DFT results

1. Sb$_2$Se$_3$ in P2$_1$/m, no. 11, As$_{Se}$ (site 3 of 3), site fraction 1/24: DFT-HSE06 (remark: doubtful: it includes the strain energy of another functional's geometry) substitution energy E$_{sub}$ 1.01 eV
2. MgY$_2$ in P4/mmm, no. 123, Ca$_{Y}$ (13-fold site), site fraction 1/16: optB88-vdW (remark: doubtful: it includes the strain energy of another functional's geometry) substitution energy E$_{sub}$ 0.19 eV